DFT results

## GaAuF4 (Cmmm), same cell size and shape as AuAlF4
r²SCAN+D3(BJ) results
mean distance to the nearest neighbour: 1.944 Å
mean distance from the Ga site to its 6 nearest neighbours: 1.878 Å

## AlCuO2 (P4mm)
DFT (PBE) results
remark: doubtful
mean distance to the nearest neighbour: 1.934 Å
lattice constant c: 3.352 Å

## Sb2SeTe2 (R3m), +1% [1-100] uniaxial strain, lateral dimensions fixed
PBE+D3(BJ) results
mean distance to the nearest neighbour: 2.957 Å
shortest distance from Te to its first shell of neighbours: 2.989 Å
longest distance from Te to its first shell of neighbours: 3.187 Å

## TiSeTe, 2D slab, same cell size and shape as HfSeTe
DFT (PBE) results
mean distance to the nearest neighbour: 2.670 Å
height between the outermost atoms: 3.074 Å
mean distance from the Ti site to its 6 nearest neighbours: 2.716 Å

## CoPtAl2 (P2/m), +1.5% shear strain between [100] and [010]
DFT (PBEsol) results
mean distance to the nearest neighbour: 2.501 Å
shortest distance from Al to its first shell of neighbours: 2.478 Å
longest distance from Al to its first shell of neighbours: 3.046 Å

## AlIn2P3 (P3m1), same cell size and shape as In2AlAs3
DFT (PBE) results
mean distance to the nearest neighbour: 2.565 Å
mean distance from the P site to its 4 nearest neighbours: 2.614 Å

## CuCa2Ge (Amm2), same cell size and shape as Ca2AgGe
DFT (PBEsol) results
mean distance to the nearest neighbour: 2.818 Å
mean distance from the Cu site to its 9 nearest neighbours: 3.022 Å

## Cd2Hg2SeSTe2 (Pmm2), +1% (001) biaxial strain, out-of-plane dimension fixed
DFT (LDA) results
mean distance to the nearest neighbour: 2.646 Å
shortest distance from Hg to its first shell of neighbours: 2.605 Å
longest distance from Hg to its first shell of neighbours: 2.786 Å

## CdGe2SiS5 (Cm), on the lattice of PbGe2SiS5
DFT (PBE) results
mean distance to the nearest neighbour: 2.393 Å
mean distance from the Cd site to its 6 nearest neighbours: 2.846 Å

## SnSi3 (R3m), same cell size and shape as GeSi3
DFT (PBE) results
mean distance to the nearest neighbour: 2.341 Å
mean distance from the Sn site to its 4 nearest neighbours: 2.473 Å

## TiK2F6 (P-3m1), [11-20]–[1-100] shear strain: +3%
DFT (PBEsol) results
mean distance to the nearest neighbour: 2.075 Å
shortest distance from Ti to its first shell of neighbours: 1.870 Å
longest distance from Ti to its first shell of neighbours: 1.875 Å

## V3S2Se4, 2D slab, same cell size and shape as Sn3S2Se4
DFT (PBEsol) results
mean distance to the nearest neighbour: 2.388 Å
height between the outermost atoms: 2.820 Å
mean distance from the V site to its 6 nearest neighbours: 2.529 Å

## Pb2SSe, 2D slab, strained +0.5% along both in-plane axes
DFT (PBEsol) results
mean distance to the nearest neighbour: 2.718 Å
height between the outermost atoms: 2.769 Å
shortest distance from Se to its first shell of neighbours: 2.772 Å
longest distance from Se to its first shell of neighbours: 3.049 Å

## InAl5N6 (P-3m1), [1-100]–[0001] shear strain: +5.4%
DFT (LDA) results
mean distance to the nearest neighbour: 2.016 Å
shortest distance from N to its first shell of neighbours: 1.986 Å
longest distance from N to its first shell of neighbours: 2.313 Å

## Al2CS (R3m)
DFT (LDA) results
remark: doubtful
mean distance to the nearest neighbour: 2.019 Å
lattice constant a: 3.411 Å
lattice constant c: 17.88 Å
mean distance from the Al site to its first shell of neighbours: 1.974 Å

## SnHfO4 (Cmmm), same cell size and shape as HfGeO4
DFT (LDA) results
mean distance to the nearest neighbour: 1.967 Å
mean distance from the Sn site to its 6 nearest neighbours: 1.978 Å